DFT-r2SCAN gives Eu3Ga8 in Immm a magnetisation of 1.02 T and a spin polarisation at Fermi level of 48 %.